MnDyO3 (space group P6_3cm) | r²SCAN | shear modulus: 78 GPa | elastic modulus (E): 203 GPa
Ge3Te4 (space group R-3m), neutral missing Ge atom, Ge-rich | r2SCAN+rVV10 | ΔE_f: 0.6 eV